crystal, space group, method, volume [Å³/atom]
Ba2Cu2Cr2Te5S, Pm, SevenNet-0 (machine-learned potential), 27.5
Hg4Zn5CdS6Te4, Cm, r2SCAN, 26.1
BaPdZn2, #160, PBEsol, 23.5
Ti4AuGaC2, P-6m2, r2SCAN, 13.7
EuCu2Ga2, #129, r2SCAN, 17.9
Fe3Ni3Pt8In2, #42, MACE-MPA-0 (machine-learned potential), 14.8
TiFeAs, P-62m, r2SCAN, 13.3
GdCo2B2, #139, r2SCAN, 12.0
HfZr2S3Se3, #8, rev-vdW-DF2, 23.6
MgCd2HgTe4, #82, MACE-MPA-0+D3(BJ) (machine-learned potential), 34.7
Ru2Al3Ga, #5, r2SCAN, 13.8
HfIn2, #141, r2SCAN, 21.7
Zn2InMg, #2, HSE06, 19.5
BaSr3Au4Sn2, #5, PET-MAD-S 1.6 (machine-learned potential), 28.2
In4PAs3, #31, PBEsol, 27.5
Ru2CuAl, #123, r2SCAN, 12.9